Calculated properties

amorphous In-Zn oxide (In:Zn = 1:3), O atom (bonded to 4 Zn; 3.87 Å from the defect) at an O vacancy (charge 0; the missing O was bonded to 1 In and 3 Zn; nearest metals In at 1.7 Å, Zn at 1.8 Å, Zn at 2.1 Å, Zn at 2.5 Å and In at 3.3 Å)
functional: LAK on r2SCAN geometries
remark: such values missed their lab check; a learned potential made the glass; it may ionize in a larger cell
¹⁷O quadrupolar coupling constant C_Q: 3.54 MHz

amorphous In-Zn oxide (In:Zn = 1:2), O atom (bonded to 1 In and 3 Zn; 3.45 Å from the defect) at interstitial H (charge -1; as a hydroxyl; nearest metals Zn at 2.5 Å, Zn at 2.6 Å, Zn at 2.6 Å, In at 2.7 Å and In at 2.7 Å)
functional: HSE06 on r2SCAN geometries
remark: such values missed their lab check; a learned potential made the glass; it may ionize in a larger cell; metals trap two of the electrons, and in HSE06 such forms are almost never as stable as charge +1; includes a lasting rearrangement of the glass
¹⁷O quadrupolar coupling constant C_Q: 3.91 MHz

amorphous oxide with a metal composition of In:Ga:Zn = 2:3:1, O atom (bonded to 1 In and 3 Ga; 3.13 Å from the defect) at an O vacancy (charge 0; the missing O was bonded to 1 In and 2 Ga; nearest metals Ga at 1.5 Å, In at 1.9 Å, Ga at 2.4 Å, Ga at 3.3 Å and Ga at 3.7 Å)
functional: DFT (r2SCAN)
remark: such values missed their lab check; a learned potential made the glass
¹⁷O quadrupolar coupling constant C_Q: -3.24 MHz
EFG tensor asymmetry: 0.24

amorphous oxide with a metal composition of In:Ga:Zn = 1:4:1, O atom (bonded to 2 In and 1 Ga; 3.60 Å from the defect) at interstitial H (charge -1; as a hydroxyl; nearest metals In at 2.4 Å, Ga at 2.5 Å, Ga at 2.7 Å, In at 2.8 Å and In at 2.8 Å)
functional: DFT (r2SCAN)
remark: such values missed their lab check; a learned potential made the glass; metals trap two of the electrons, and in HSE06 such forms are almost never as stable as charge +1; includes a lasting rearrangement of the glass
¹⁷O quadrupolar coupling constant C_Q: 6.82 MHz
EFG tensor asymmetry: 0.28

amorphous Ga2O3, O atom (bonded to 3 Ga at 1.84 to 2.01 Å), defect-free, quenched sample 7
functional: r2SCAN with semicore states
remark: such values missed their lab check; a learned potential made the glass
¹⁷O quadrupolar coupling constant C_Q: 6.70 MHz

amorphous InGaZnO4 of low density (4.75 g/cm³), O atom (bonded to 2 Ga and 1 Zn; to 1 Ga and 2 Zn without the defect; 2.49 Å from the defect) at an O vacancy (charge 0; the missing O was bonded to 2 In and 1 Ga; nearest metals Ga at 1.4 Å, In at 2.0 Å, In at 2.0 Å, Ga at 3.1 Å and Zn at 3.1 Å)
functional: DFT (r2SCAN)
remark: such values missed their lab check; a learned potential made the glass; the sign means little, as η is near 1
¹⁷O quadrupolar coupling constant C_Q: -4.73 MHz
EFG tensor asymmetry: 0.93

amorphous oxide of Ga and Zn in the atomic ratio 1:1, O atom (bonded to 1 Ga and 2 Zn; 3.58 Å from the defect) at an O vacancy (charge 0; the missing O was bonded to 2 Ga and 1 Zn; nearest metals Ga at 1.7 Å, Zn at 1.9 Å, Ga at 2.9 Å, Ga at 3.0 Å and Ga at 3.6 Å)
functional: LAK on r2SCAN geometries
remark: such values missed their lab check; a learned potential made the glass; includes a lasting rearrangement of the glass
¹⁷O quadrupolar coupling constant C_Q: 4.76 MHz

amorphous In-Ga-Zn oxide (In:Ga:Zn = 3:2:1), O atom (bonded to 1 In, 1 Ga and 1 Zn at 1.84 to 2.05 Å), defect-free, quenched sample 6
functional: r2SCAN with semicore states
remark: such values missed their lab check; a learned potential made the glass
¹⁷O quadrupolar coupling constant C_Q: 5.33 MHz

amorphous oxide of Ga and Zn in the atomic ratio 5:1, O atom (bonded to 3 Ga; 3.04 Å from the defect) at interstitial H (charge -1; as H on metal; nearest metals Ga at 1.7 Å, Ga at 1.8 Å, Ga at 2.8 Å, Ga at 3.0 Å and Ga at 3.6 Å)
functional: DFT (r2SCAN)
remark: such values missed their lab check; a learned potential made the glass; usually not the lowest form at this charge; includes a lasting rearrangement of the glass
¹⁷O quadrupolar coupling constant C_Q: 4.93 MHz
EFG tensor asymmetry: 0.52

amorphous Ga-Zn oxide (Ga:Zn = 2:1), O atom (bonded to 2 Ga and 1 Zn; 3.29 Å from the defect) at an O vacancy holding one H (charge +1; as H on metal; the missing O was bonded to 2 Ga and 2 Zn; nearest metals Ga at 2.2 Å, Zn at 2.4 Å, Ga at 2.4 Å, Zn at 2.6 Å and Ga at 3.5 Å)
functional: DFT (r2SCAN)
remark: such values missed their lab check; a learned potential made the glass
¹⁷O quadrupolar coupling constant C_Q: 4.37 MHz
EFG tensor asymmetry: 0.23

amorphous In2O3, O atom (bonded to 4 In; 3.12 Å from the defect) at interstitial H (charge +1; as a hydroxyl; nearest metals In at 2.4 Å, In at 2.4 Å, In at 2.5 Å, In at 2.7 Å and In at 3.5 Å)
functional: DFT (r2SCAN)
remark: such values missed their lab check; a learned potential made the glass; the structure isn't a minimum in HSE06; the sign means little, as η is near 1
¹⁷O quadrupolar coupling constant C_Q: 1.44 MHz
EFG tensor asymmetry: 0.90

amorphous In-Ga-Zn oxide (In:Ga:Zn = 2:1:3), O atom (bonded to 2 In and 2 Zn; 3.58 Å from the defect) at an O vacancy with one H 2.2 Å away (charge -1; as H on metal; the missing O was bonded to 1 Ga and 2 Zn; the metals nearest to the vacant site are In at 1.6 Å, In at 1.8 Å, Ga at 2.5 Å, Zn at 2.6 Å and Zn at 3.2 Å)
functional: HSE06 on r2SCAN geometries
remark: such values missed their lab check; a learned potential made the glass; the structure isn't a minimum in HSE06; metals trap two of the electrons, and in HSE06 such forms are almost never as stable as charge +1; includes a lasting rearrangement of the glass
¹⁷O quadrupolar coupling constant C_Q: 1.70 MHz

amorphous oxide of In and Zn in the atomic ratio 1:1, O atom (bonded to 1 In and 3 Zn; 3.14 Å from the defect) at an O vacancy (charge 0; the missing O was bonded to 3 In and 1 Zn; nearest metals Zn at 1.6 Å, In at 2.0 Å, In at 2.0 Å, In at 2.9 Å and In at 3.1 Å)
functional: HSE06 on r2SCAN geometries
remark: such values missed their lab check; a learned potential made the glass
¹⁷O quadrupolar coupling constant C_Q: -1.32 MHz